| Compound | System | Method | Remark | Result |
|---|---|---|---|---|
| interstitial O near the interface of amorphous HfO2 on amorphous In3GaZn2O8 | 1.8 Å into the amorphous In3GaZn2O8 from interface 1, bonded to 1 Hf + 1 In + 1 O at charge +2, bonded to 2 Hf + 1 Zn at charge -2 | r2SCAN | one site in one model; the glass itself may hold the carrier; its depth differs with its charge; the same calculation in HSE06 missed its lab check | 0/-2 trap level above the valence band edge of amorphous In3GaZn2O8 0.63 eV |
| the reaction MoO2F2* + AlH2* → AlH2F* + MoO2F* on Mo(110) | - | r2SCAN+rVV10//rev-vdW-DF2 | this method puts whole depositions too far uphill | ΔE of reaction with adsorbates at infinite separation -1.14 eV |
| one additional H atom incorporated in an amorphous TiN matrix | mean over cells, without zero-point energy | PBEsol on rescaled r2SCAN geometries | not checked against measurements; a learned potential made the glass | absorption energy per atom at the most stable site relative to H2 gas -0.76 eV |
| N–Nb pair (neutral atoms, isolated) | lowest electronic state found, spin-unrestricted | scalar-relativistic r2SCAN | spin-contaminated, so the true ground state's may differ | number of unpaired electrons (nα − nβ) at r = 0.8 Å 0.00; number of unpaired electrons (nα − nβ) at r = 0.9 Å 0.00; number of unpaired electrons (nα − nβ) at r = 1 Å 0.00 |